DFT results

* PbBi2Te3Se (space group Pm): DFT-LDA (remark: doubtful: it includes the strain energy of another functional's geometry) ΔE_mix vs. R-3m PbBi2Te4 and R-3m PbBi2Se4 7.437 meV atom⁻¹